Simulation summary

| crystal | system | functional | mean in-plane Born effective charge of N (plane normal to c) [e] | mean Z*33 of N (3 ∥ c) [e] |
|---|---|---|---|---|
| Lu-doped wurtzite Ga0.75Sc0.25N with Lu on 4.17% of cation sites | σ = 0, single SQS configuration, Ga34Sc12Lu2N48 | r²SCAN+rVV10 | -2.79 | -2.93 |